TiVAl [I4mm, no. 107] by DFT-r2SCAN → average DOS within approximately ±0.2 eV of the Fermi level 0.733 states/eV per atom, mean magnitude of the group velocity on the Fermi surface 2.400 10⁵ m/s, spin polarization near the Fermi level -23.96 %, largest single-site spin moment (m$_{max}$) 1.689 μB
W$_2$AlC [P6$_3$/mmc, no. 194] by DFT-PBEsol → average DOS within approximately ±0.2 eV of the Fermi level 0.618 states/eV per atom
Ru$_3$Ir$_2$NiAl$_2$ [P4/mmm, no. 123] by DFT-r2SCAN → average DOS within approximately ±0.2 eV of the Fermi level 0.660 states/eV per atom
NbZrSTe$_3$ [P3m1, no. 156] by optPBE-vdW → average DOS within approximately ±0.2 eV of the Fermi level 0.754 states/eV per atom